Calculated properties

4H-carborundum, Ga on the C site, hexagonal C position in the 4H lattice, charge q = +2, 3 unpaired e⁻, free-carrier scattering omitted, defects at 1E20/cm3, directional avg.
functional: r2SCAN + T-matrix and Boltzmann transport
remark: this method missed its lab check on dopants that give free carriers; the defect's scattering is probably a little low; leaves out scattering by the defect's spin or reorientation
lattice thermal conductivity at 200 K: 265 W/(m K)
lattice thermal conductivity at 400 K: 125 W/(m K)
lattice thermal conductivity at 600 K: 87.1 W/(m K)

rhombohedral IGZO (R3m), Pt on the Zn site, ordered structure, charge state +2, 2 unpaired electrons, phonon-carrier scattering neglected, defect concentration 1×10²⁰ cm⁻³, directionally averaged
functional: PBEsol (partly with r2SCAN force constants) + T-matrix and Boltzmann transport
remark: the same calculation in r2SCAN missed its lab check on dopants that give free carriers; the defect's scattering is probably a little low; leaves out scattering by the defect's spin or reorientation; the real, disordered material conducts heat much less well
lattice thermal conductivity at 200 K: 20.7 W/(m K)
lattice thermal conductivity at 400 K: 10.9 W/(m K)
lattice thermal conductivity at 600 K: 7.54 W/(m K)

cubic carbon (Fd$\bar{3}$m), substitutional Zn, [defect] = 1×10²⁰ cm⁻³, q = -2, ignoring scattering from mobile carriers
functional: HSE06 (partly with r2SCAN force constants) + T-matrix and Boltzmann transport
remark: the same calculation in r2SCAN missed its lab check on dopants that give free carriers; from a small supercell, whose images affect the defect strongly
lattice thermal conductivity at 200 K: 1040 W/(m K)
lattice thermal conductivity at 400 K: 533 W/(m K)
lattice thermal conductivity at 600 K: 459 W/(m K)

wurtzite AlN (P63mc), Pd on Al's site, neutral, 3 unpaired electrons, 1e20 defects/cm³, averaged over directions
functional: HSE06 (partly with r2SCAN force constants) + T-matrix and Boltzmann transport
remark: the same calculation in r2SCAN missed its lab check; leaves out scattering by the defect's spin or reorientation
lattice thermal conductivity at 200 K: 181 W/(m K)
lattice thermal conductivity at 400 K: 107 W/(m K)
lattice thermal conductivity at 600 K: 77.3 W/(m K)